First-principles data

Within DFT (PBE), the neutral V_O defect (9-fold site) in Ce1 O3 Sr1 (P3m1) (supercell size: 45 atoms) is found to have a total spin moment per cell of 2 μB and a maximum atom-resolved spin moment of 0.302 μB.
Within hybrid DFT (HSE06), Al substituting for Zn in Mg2ZnS3 (P-3m1) (1 in 4) (remark: doubtful) is found to have a total spin moment per cell of 0.500 μB and a maximum atom-resolved spin moment of 0.052 μB.
Within DFT (PBE), N substituting for O (site 2 of 6) in Ta3VO10 (Amm2) (10% N) is found to have a total spin moment per cell of 1 μB and a maximum atom-resolved spin moment of 0.248 μB.
N substituting for Ge in SiGe (P-6m2) (under +0.8% of biaxial strain in the (0001) plane, 1 in 18) was studied in DFT (r2SCAN) (remark: doubtful), where its total spin moment per cell equals 0.995 μB.
Within DFT-LDA, the neutral As_i defect in ordered AlAs0.25P0.75 (P-43m) (supercell size: 32 atoms) (remark: doubtful: the moment doesn't fit the electron count, so bands are partly filled on this k-mesh) is found to have a total spin moment per cell of 0.790 μB and a maximum atom-resolved spin moment of 0.280 μB.
The Si_B defect in B1 Mg1 O3 Rb1 (P63/mmc) (on 1 of 6 sublattice sites) was studied in PBEsol+D3(BJ), where its total spin moment per cell equals 1 μB and its maximum atom-resolved spin moment equals 0.243 μB.
Within DFT (r2SCAN), the Sb_Ti defect (3-fold site) in Bi1 Na1 O6 Ti2 (R3) (on 1 of 8 sublattice sites) is found to have a total spin moment per cell of 1 μB and a maximum atom-resolved spin moment of 0.173 μB.
Within DFT (r2SCAN), the S_Cl defect in ordered RbCl0.5I0.5 (P4/mmm) (on 1 of 8 sublattice sites) is found to have a total spin moment per cell of 1 μB and a maximum atom-resolved spin moment of 0.488 μB.
The neutral V_Si defect (site 2 of 4) in Ge1 Hf1 N8 Si4 (Pm) (supercell size: 42 atoms) was studied in DFT (PBE), where its total spin moment per cell equals 3.942 μB and its maximum atom-resolved spin moment equals 0.770 μB.
A neutral Al vacancy (site 2 of 2) in ScGaAl2O6 (Cm) (30-atom cell) was studied in revPBE, where its total spin moment per cell equals 3 μB and its maximum atom-resolved spin moment equals 0.442 μB.
The Hg_In defect in In1 O6 Sc3 (R3) (on 1 of 4 sublattice sites) was studied in DFT (r2SCAN), where its total spin moment per cell equals 1 μB and its maximum atom-resolved spin moment equals 0.137 μB.
Within PBE+D3(BJ), a neutral As vacancy (site 2 of 3) in Al7P4As3 (R3m) (42-atom cell) (remark: doubtful) is found to have a total spin moment per cell of 0.108 μB and a maximum atom-resolved spin moment of 0.021 μB.
Pb substituting for Lu in LuScB2S6 (R-3) (1 in 4) was studied in HSE03 (remark: doubtful), where its total spin moment per cell equals 1 μB.
The neutral F_i defect in F6 K1 Rb1 Rh1 (F-43m) (supercell size: 36 atoms) was studied in DFT (PBE), where its total spin moment per cell equals 4.863 μB and its maximum atom-resolved spin moment equals 0.717 μB.
The neutral V_In defect (site 2 of 2) in bixbyite In2O3 (supercell size: 40 atoms) was studied in DFT (PBE), where its total spin moment per cell equals 2.997 μB and its maximum atom-resolved spin moment equals 0.265 μB.
Within DFT (PBEsol), the Ga_Cr defect in a sheet of Cr1 Ge1 Te3 (on 1 of 6 sublattice sites) is found to have a total spin moment per cell of 15 μB and a maximum atom-resolved spin moment of 2.997 μB.
Within DFT (PBEsol), the neutral V_P defect (site 1 of 2) in hexagonal Fe2P (supercell size: 27 atoms) is found to have a total spin moment per cell of 27.8 μB and a maximum atom-resolved spin moment of 2.343 μB.
Within PBEsol+U, the neutral V_Ti defect in O3 Sr1 Ti1 (P4/mmm) (30-atom supercell at +1.5% (001) epitaxial strain) is found to have a total spin moment per cell of 4 μB and a maximum atom-resolved spin moment of 0.459 μB.
Within hybrid DFT (HSE06), the Cu_Zn defect (site 5 of 5) in Mg2 O7 Zn5 (R3m) (on 1 of 15 sublattice sites) is found to have a total spin moment per cell of 1 μB and a maximum atom-resolved spin moment of 0.758 μB.
The Pb_Ga defect in a sheet of ordered In0.5Ga0.5Te (on 1 of 9 sublattice sites) was studied in DFT (PBE) (remark: doubtful), where its total spin moment per cell equals 0.500 μB and its maximum atom-resolved spin moment equals 0.048 μB.
The Sb_Se defect in ordered AlSe0.5S0.5 (P-6m2) (-2.25% (0001) epitaxial strain, dopant fraction 1/8) was studied in PBE+D3 (remark: doubtful: the moment doesn't fit the electron count, so bands are partly filled on this k-mesh), where its total spin moment per cell equals 0.556 μB and its maximum atom-resolved spin moment equals 0.137 μB.
The C_N defect (next to 3 Si) in ordered Ge1.5Si1.5N4 (P-6) (12.5% C doping) was studied in DFT (PBEsol) (remark: doubtful), where its total spin moment per cell equals 0.111 μB and its maximum atom-resolved spin moment equals 0.042 μB.
The neutral V_Zn defect in O1 Zn1 (F-43m) (supercell size: 32 atoms) was studied in DFT (PBE) (remark: doubtful: the moment doesn't fit the electron count, so bands are partly filled on this k-mesh), where its total spin moment per cell equals 1.52 μB and its maximum atom-resolved spin moment equals 0.217 μB.
Within DFT (r2SCAN), a neutral In vacancy (site 1 of 3) in InGaN2 (P3m1) (36-atom cell) is found to have a total spin moment per cell of 3 μB and a maximum atom-resolved spin moment of 0.519 μB.